Relaxed structures from a DFT study of the gas-phase abstraction Rh(MeCp)(chd) + NH2 → Rh(cyclo[C(CH2)CHCHCHCH])(chd) + NH3; chd: 1,3-cyclohexadiene

They can include metastable forms and fragments. Learned potentials proposed many of the starting structures.

The reactants' complex (12 C, 17 H, 1 N and 1 Rh atoms, doublet), relaxed in ωB97X-D3(BJ):
31
pbc="F F F"
Rh -0.174 -0.525 0.306
C 2.464 0.461 2.025
H 3.004 0.339 2.979
H 3.152 0.2 1.208
H 2.197 1.523 1.922
C 1.239 -0.407 1.994
C 1.174 -1.758 1.53
H 2.001 -2.335 1.12
C -0.175 -2.213 1.717
H -0.554 -3.201 1.458
C -0.918 -1.175 2.359
H -1.967 -1.225 2.649
C -0.054 -0.059 2.518
H -0.314 0.902 2.961
C -0.831 1.006 -0.958
H -1.325 1.895 -0.558
C -1.56 -0.199 -1.221
H -2.634 -0.27 -1.028
C -0.73 -1.316 -1.568
H -1.222 -2.296 -1.574
C 0.4 -1.157 -2.573
H -0.011 -1.145 -3.599
H 1.055 -2.04 -2.512
C 1.195 0.126 -2.277
H 2.244 -0.115 -2.043
H 1.22 0.795 -3.157
C 0.589 0.857 -1.09
H 1.195 1.68 -0.693
N -3.218 3.66 -0.499
H -3.469 3.925 -1.461
H -3.975 4.068 0.064
